Calculated properties

DLPNO-CCSD(T)/CBS//B3LYP-D4 plus ωB97M-V/SMD solvation run on aqueous reaction of HF with the Si model cluster SiH3-SiH3 that cleaves its Si–Si bond, 6 further explicit waters, etchant at 1 mol/L, an alternative to the lowest path found, associative path (remark: this method missed its lab check; rough, as a constrained structure stands in for a saddle) finished: maximum Gibbs energy rise from the reactants or any minimum to a later transition state at 25 °C = 121.5 kJ mol⁻¹
r2SCAN-D4/SMD//B3LYP-D4 run on reaction of the NH2O⁻ anion with Ge(SiH3)3–SiH3 (model compound for SiGe) that cleaves the Ge–Si linkage in water, 3 further explicit waters, etchant at 1 mol/L, direct path with no adduct (remark: this method missed its lab check; rough, as its top isn't a saddle; ωB97M-V's barriers for Ge and SiGe are far above those from measured etch rates) finished: maximum Gibbs energy rise from the reactants or any minimum to a later transition state at 25 °C = 150.8 kJ mol⁻¹, log10 of the reaction rate per bond in 1/s from the Eyring equation at 25 °C with 1 M etchant = -13.6
PBE0-D3(BJ)/SMD//B3LYP-D4 run on wet-etch cleavage of the Si–P bond of Si(OH)3–PH2 (Si:P cluster model) by OH⁻(aq), 3 further explicit waters, etchant at 1 mol/L, associative path (remark: this method missed its lab check) finished: maximum Gibbs energy rise from the reactants or any minimum to a later transition state at 25 °C = 59.4 kJ mol⁻¹, log10 of the reaction rate per bond in 1/s from the Eyring equation at 25 °C with 1 M etchant = 2.4
r2SCAN-D4/SMD//B3LYP-D4 run on the aqueous cleavage of the Si-N bond of Si(NH2)(OH)2-N(SiH3)2 (a cluster model of silicon nitride) by HF2⁻ with NH4⁺, 3 further explicit waters, etchant at 1 mol/L, its parts already together, associative path (remark: this method missed its lab check; probably overstates the barrier, as another protonated group would leave first; ωB97M-V's Si-N barriers are far below those from measured etch rates) finished: maximum Gibbs energy rise from the reactants or any minimum to a later transition state at 25 °C = 33.7 kJ mol⁻¹, log10 of the per-bond transition state theory rate in s⁻¹ at 25 °C with 1 M preformed etchant complex = 6.9
r2SCAN-D4/SMD//B3LYP-D4 run on aqueous cleavage of the Si-O bond of Si(OH)3-OB(OH)3⁻ (a cluster model of borosilicate glass) by two HF, 3 further explicit waters, etchant at 1 mol/L, its parts already together, an alternative to the lowest path found, associative path (remark: this method missed its lab check) finished: maximum Gibbs energy rise from the reactants or any minimum to a later transition state at 25 °C = 68.4 kJ mol⁻¹
r2SCAN-D4/SMD//B3LYP-D4 run on Si–Ge oxidation by H2O2(aq) in SiGe modeled as the SiH2(GeH3)-GeH3 cluster, 1 further explicit water, etchant at 1 mol/L, an alternative to the lowest path found, multistep oxidation (remark: this method missed its lab check; ωB97M-V's barriers for Ge and SiGe are far above those from measured etch rates) finished: maximum Gibbs energy rise from the reactants or any minimum to a later transition state at 25 °C = 137.7 kJ mol⁻¹
PBE0-D3(BJ)/SMD//B3LYP-D4 run on combined attack of H3PO4 and H3O⁺ on a SiF3-OSi(OH)3 cluster representing SiO2 with Si–O bond rupture in aqueous medium, 3 further explicit waters, etchant at 1 mol/L, its parts already together, associative path (remark: this method missed its lab check) finished: maximum Gibbs energy rise from the reactants or any minimum to a later transition state at 25 °C = 61.5 kJ mol⁻¹, log10 of the per-bond transition state theory rate in s⁻¹ at 25 °C with 1 M preformed etchant complex = 2.0
LC-ωPBE-D3(BJ)/SMD//B3LYP-D4 run on scission of the Si-N bond of Si(NH2)F2-NHSiH3 (a Si3N4 model cluster) by H2PO4⁻ in aqueous solution, 3 further explicit waters, etchant at 1 mol/L, associative path (remark: this method missed its lab check; probably overstates the barrier, as another protonated group would leave first; ωB97M-V's Si-N barriers are far below those from measured etch rates) finished: maximum Gibbs energy rise from the reactants or any minimum to a later transition state at 25 °C = 37.6 kJ mol⁻¹, log10 of the reaction rate per bond in 1/s from the Eyring equation at 25 °C with 1 M etchant = 6.2
r2SCAN-D4/SMD//B3LYP-D4 run on rupture of the Si–O bond of SiF3-OSiH3 (a molecular model of SiO2) on attack by acetic acid in water, 3 further explicit waters, etchant at 1 mol/L, associative path (remark: this method missed its lab check) finished: maximum Gibbs energy rise from the reactants or any minimum to a later transition state at 25 °C = 47.4 kJ mol⁻¹, log10 of the reaction rate per bond in 1/s from the Eyring equation at 25 °C with 1 M etchant = 4.5
r2SCAN-D4/SMD//B3LYP-D4 run on B–O bond cleavage in B(OH)2-OSi(OH)3 (a borosilicate glass cluster model) by H3PO4 in aqueous solution, 6 further explicit waters, etchant at 1 mol/L, an alternative to the lowest path found, associative path (remark: this method missed its lab check) finished: maximum Gibbs energy rise from the reactants or any minimum to a later transition state at 25 °C = 56.3 kJ mol⁻¹
ωB97M-V/SMD//B3LYP-D4 run on rupture of the Ta–O bond of TaO(OH)2-OTaO(OH)2 (a molecular model of Ta2O5) on attack by acetic acid in water, 3 further explicit waters, etchant at 1 mol/L, an alternative to the lowest path found, a path on which the metal first binds the new group (remark: this method missed its lab check; the metal has fewer neighbors than in many solids, so may react far more easily than its film; the metal may hold too few waters; ωB97M-V's barriers on metals are below measured ones; forms with a further bridge, which can be much lower, were left out) finished: maximum Gibbs energy rise from the reactants or any minimum to a later transition state at 25 °C = 53.4 kJ mol⁻¹
DLPNO-CCSD(T)/CBS//B3LYP-D4 plus ωB97M-V/SMD solvation run on the aqueous cleavage of the B-N bond of B(NH2)2-NHB(NH2)2 (a cluster model of boron nitride) by HF, 3 further explicit waters, etchant at 1 mol/L, associative path (remark: this method missed its lab check; probably overstates the barrier, as another protonated group would leave first) finished: maximum Gibbs energy rise from the reactants or any minimum to a later transition state at 25 °C = 43.9 kJ mol⁻¹, log10 of the reaction rate per bond in 1/s from the Eyring equation at 25 °C with 1 M etchant = 5.1
DLPNO-CCSD(T)/CBS//B3LYP-D4 plus ωB97M-V/SMD solvation run on scission of the Si-N bond of Si(OH)3-NH2 (a Si3N4 model cluster) by HF2⁻ in aqueous solution, 1 further explicit water, etchant at 1 mol/L, an alternative to the lowest path found, associative path (remark: this method missed its lab check; with so few waters the barrier may be far off; ωB97M-V's Si-N barriers are far below those from measured etch rates) finished: maximum Gibbs energy rise from the reactants or any minimum to a later transition state at 25 °C = 56.9 kJ mol⁻¹
PBE0-D3(BJ)/SMD//B3LYP-D4 run on Si-O bond of Si(OH)3-OB(OH)2 (model cluster of borosilicate glass) cleaved in water by HF with added HCl, 3 further explicit waters, etchant at 1 mol/L, its parts already together, an alternative to the lowest path found, associative path (remark: this method missed its lab check) finished: maximum Gibbs energy rise from the reactants or any minimum to a later transition state at 25 °C = 54.1 kJ mol⁻¹
ωB97M-V/C-PCM//B3LYP-D4 run on the aqueous oxidation of the Si-H bond of Si-H at a corner of a ten-atom cage cut from silicon and capped with H, as on a (111) face (a cluster model of silicon) by H2O2 with NH3, 3 further explicit waters, etchant at 1 mol/L, its parts already together, multistep oxidation (remark: this method missed its lab check; probably too high, as this functional overestimates saddles with a long O-O bond) finished: maximum Gibbs energy rise from the reactants or any minimum to a later transition state at 25 °C = 124.6 kJ mol⁻¹, log10 of the per-bond transition state theory rate in s⁻¹ at 25 °C with 1 M preformed etchant complex = -9.0
ωB97M-V/C-PCM//B3LYP-D4 run on cleavage of the gallium-nitrogen (Ga-N) bond of the GaN model cluster Ga(NH2)2(NH3)-NHGa(NH2)2(NH3) by H2O2 in water, the O-O bond of H2O2 remaining whole, 3 further explicit waters, etchant at 1 mol/L, an alternative to the lowest path found, a path on which the metal first binds the new group (remark: this method missed its lab check; the metal has fewer neighbors than in many solids, so may react far more easily than its film; the metal may hold too few waters; ωB97M-V's barriers on metals are below measured ones; forms with a further bridge, which can be much lower, were left out) finished: maximum Gibbs energy rise from the reactants or any minimum to a later transition state at 25 °C = 41.6 kJ mol⁻¹